Crystal & Space group & Functional & Result \\
\hline
LiNbSeS & Pnma & r2SCAN+rVV10 & density ρ 5.23 g/cm^3; energy relative to competing phases 7 meV atom⁻¹; E$_{coh}$ per atom 4.93 eV per atom \\
rhombohedral AlScN$_{2}$ & R$\bar{3}$m & DFT-r2SCAN & density ρ 4.23 g/cm^3; energy relative to competing phases 182 meV atom⁻¹; E$_{coh}$ per atom 6.02 eV per atom \\
rhombohedral Pd$_{5}$Ba$_{6}$ & R$\bar{3}$ & DFT-r2SCAN & density ρ 6.61 g/cm^3; energy relative to competing phases 76 meV atom⁻¹; E$_{coh}$ per atom 3.45 eV per atom; electronic DOS g(E$_{F}$) 0.46 per eV per atom \\
orthorhombic HfBi$_{2}$S$_{5}$ & Pnma & r2SCAN+rVV10 & density ρ 7.26 g/cm^3; E$_{coh}$ per atom 4.33 eV per atom \\